Within HSE06@PBE, Zn₆S₃SeTe₂ (No. 25) is found to have a calculated band gap of 2.09 eV.
SnTi₂Pb₃O₉ (No. 123) (at 12 GPa) was studied in r2SCAN, where its lattice constant a equals 3.919 Å, its lattice constant c equals 11.71 Å, its density equals 9.048 g/cm³, its mean distance to the nearest neighbour equals 2.095 Å, its shortest distance from Pb to its first shell of neighbours equals 2.729 Å and its longest distance from Pb to its first shell of neighbours equals 2.830 Å.
Within optB86b-vdW, a sheet of In3Se2S (+1% biaxial strain in its plane) is found to have a calculated smallest direct gap of 1.468 eV.
potassium niobium oxide (No. 221) (-2% biaxial strain in the (001) plane) was studied in PBEsol, where its lowest optical phonon at the zone centre (negative if imaginary) equals -245.5 cm⁻¹.
A 2D sheet of TiZrSe₄ (-0.8% biaxial strain in its plane) was studied in GFN1-xTB (tight binding), where its energy relative to the unstrained cell equals 0.828 meV/atom and its mean in-plane stress, positive in tension equals -0.362 N/m.
Within PET-OMat-S (machine-learned potential), HfWZn6 (P4/mmm) is found to have a volume of 15.4 Å³ per atom.
Within AM05, Hf3TiSi4 (Cmmm) is found to have a volume of 17.9 Å³ per atom.
Within r2SCAN, Pb2TiRuO6 (Fm-3m) (on the lattice of Ba2TiRuO6) is found to have a net moment of 0.20 μB per atom.